* bond scission in WF<sub>6</sub>* giving WF<sub>5</sub>* + F* on Si-terminated tetragonal WSi<sub>2</sub>(112) after adsorption of an additional 14.5 Si atoms nm⁻², 1.24 nm² cell: r²SCAN+rVV10//rev-vdW-DF2 (remark: the same calculation in rev-vdW-DF2 missed its lab check on clean surfaces' barriers; an adsorbed state may be short-lived; the search may have missed a lower arrangement of the layer; the saddle is mainly another motion than the bond's breaking; the top lies below the separated reactants or products) activation energy (E<sub>a</sub>) relative to the adsorbed reactant state -0.10 eV
* MFM capacitor at V = 0 (film: Pca21 Hf<sub>0.5</sub>Zr<sub>0.5</sub>O<sub>2</sub> (001), both electrodes: TiN (111) with Ti termination), 8 cation planes thick, ordered alloy, rock-salt TiN strained to fit the film, abrupt single-domain model, polarization counted from cubic fluorite, polarized from bottom to top, with one O vacancy between cation planes 2 and 3 from the bottom, on a site that is fourfold in the bulk, one per 79 Å², neutral cell, planes counted from the interface that the polarization points away from: r²SCAN+rVV10 (remark: not checked against measurements; the film became distorted at an interface) shift of the local bands in cation layer 7 caused by the defect, measured from the Fermi energy -0.01 eV, shift of the local bands in cation layer 8 caused by the defect, measured from the Fermi energy 0.00 eV